First-principles data

Q: What does r2SCAN give for phosphorus in an interstitial position (P(i)) in ZnO?
A: The d_min(P–O), q = +1 is 1.59 Å and the d_min(P–O), q = 0 is 1.61 Å.

Q: What does r2SCAN give for an O atom (bonded to 3 In; 2.91 Å from the defect) at an O vacancy holding one H (charge -1; as H on metal; the missing O was bonded to 3 In; nearest metals In at 1.5 Å, In at 2.1 Å, In at 2.4 Å, Zn at 2.4 Å and In at 3.6 Å) in amorphous InZnO_x (In/Zn = 2/1) (remark: such values missed their lab check; a learned potential made the glass; it may ionize in a larger cell; metals trap two of the electrons, and in HSE06 such forms are almost never as stable as charge +1; includes a lasting rearrangement of the glass)?
A: The electric quadrupole coupling constant C_Q of the O-17 nucleus is 5.41 MHz and the electric-field-gradient (EFG) asymmetry η is 0.54.

Q: What does HSE06 give for titanium in an interstitial position (Ti(i)) in baddeleyite-type HfO2 (remark: a lower state may be missing; a charge may not be stable; this method missed its lab check)?
A: The minimum stable charge state is -2 e.

Task: estimate the rev-vdW-DF2 result for acac adsorbed on Ru(0001) (acac: acetylacetonate).
Answer: shortest C–Ru bond length between adsorbate and surface 2.16 Å, shortest O–Ru bond length between adsorbate and surface 2.15 Å, longest carbon-carbon bond length in the adsorbate 1.51 Å and carbon–oxygen bond length in the adsorbate 1.39 Å

Task: estimate the r2SCAN with a full core hole result for an O atom (neighbours Ga at 1.80 Å (which has 4 O), Zn at 1.91 Å (4 O), In at 2.18 Å (5 O)) in amorphous form of InGaZnO4 (quenched sample no. 1, free of defects, convolved with a 1 eV broadening function, energies calibrated on the observed peak of ZnO) (remark: such values missed their lab check; a learned potential made the glass).
Answer: oxygen K-edge photoabsorption onset (defined by σ reaching 0.25 Mb) 531.99 eV, normalized first moment of the O K-edge XAS spectrum over 528–548 eV 538.65 eV, O K-edge XANES peak energy (peak 1 of 3) 535.2 eV, energy position of oxygen K-edge XANES peak 2 of 3 537.2 eV and hν at O K-edge XAS peak 3 of 3 545.9 eV

Task: estimate the r2SCAN+rVV10 result for Co_2 on O-terminated TiN(111), O filling every site of the next N layer (unreacted adsorbed state) (remark: this method missed its lab check; its magnetic state differs between methods; an idealized termination).
Answer: energy of the heaped or upright form less the flat-lying form 0.73 eV

Q: What does LC-ωPBE-D3(BJ)/SMD//B3LYP-D4 give for the aqueous-phase reaction between H2O and GeH2F(GeH3) forming H2 and GeHF(OH)(GeH3) (in pure water, 1 M undissociated molecules, continuum solvation only) (remark: checked against only a few measurements)?
A: The ΔG_rxn at 25 °C is -14.3 kJ mol⁻¹.

Q: What does B2GP-PLYP-D3(BJ)//ωB97X-D3(BJ) give for the gas-phase dipolar dissociation e⁻ + InOF → InO⁺ (ion–neutral complex) + F⁻ + e⁻ (remark: not checked against measurements)?
A: The thermochemical onset at 0 K is 9.51 eV.